First-principles data

When holes in LaYZn2As2O2 (P4mm) is calculated with r2SCAN with spin–orbit coupling (remark: The undoped crystal's own electrons and holes change the coefficient by 10 μV/K or more up to 10¹⁸ per cm³ at 900 K, and the second set's often at heavier doping and lower temperature too. Those values hang on the gap, and on giving electrons and holes the same relaxation time. r2SCAN usually makes a gap too narrow. HSE06 gives these bands a gap of 1.48 eV), the 300 K Seebeck coefficient when doped to 1e+18 carriers per cubic centimeter is 466 uV/K, the 300 K Seebeck coefficient when doped to 1e+19 carriers per cubic centimeter is 281 uV/K, the 300 K Seebeck coefficient when doped to 1e+20 carriers per cubic centimeter is 149 uV/K and the 300 K Seebeck coefficient when doped to 1e+21 carriers per cubic centimeter is 49 uV/K.
We ran r2SCAN with spin–orbit coupling on holes in irarsite (IrAsS) (P213) and found that its 300 K Seebeck coefficient when doped to 1e+18 carriers per cubic centimeter is 587 uV/K, its 300 K Seebeck coefficient when doped to 1e+19 carriers per cubic centimeter is 390 uV/K, its 300 K Seebeck coefficient when doped to 1e+20 carriers per cubic centimeter is 203 uV/K and its 300 K Seebeck coefficient when doped to 1e+21 carriers per cubic centimeter is 85 uV/K.